{"compound": "NTa8", "space_group": "P42/mnm", "method": "r2SCAN", "formation energy [eV per atom]": -0.34}
{"compound": "CaGa6Ni", "space_group": "P4/mmm", "method": "r2SCAN", "formation energy [eV per atom]": -0.40}
{"compound": "Tl6OSe2", "space_group": "C2/m", "method": "r2SCAN+rVV10", "formation energy [eV per atom]": -0.47}
{"compound": "MnTa4C2S4", "space_group": "P2/m", "method": "r2SCAN", "formation energy [eV per atom]": -1.02}
{"compound": "As4Cu2ScY", "space_group": "P4mm", "method": "r2SCAN", "formation energy [eV per atom]": -0.85}
{"compound": "ScMgInAl", "space_group": "Pmmm", "method": "r2SCAN", "formation energy [eV per atom]": -0.39}
{"compound": "Nb3Pd", "space_group": "Cmmm", "method": "r2SCAN", "formation energy [eV per atom]": -0.17}
{"compound": "RhSn", "space_group": "Pnma", "method": "r2SCAN", "formation energy [eV per atom]": -0.49}
{"compound": "Sc4Pd2CuAg", "space_group": "R-3m", "method": "r2SCAN", "formation energy [eV per atom]": -0.58}
{"compound": "I4PuRb", "space_group": "C2/m", "method": "r2SCAN+rVV10", "formation energy [eV per atom]": -1.49}
{"compound": "BaGa6Mg2", "space_group": "Immm", "method": "r2SCAN", "formation energy [eV per atom]": -0.31}
{"compound": "As2CaNa2Zn", "space_group": "Pmc21", "method": "r2SCAN", "formation energy [eV per atom]": -0.84}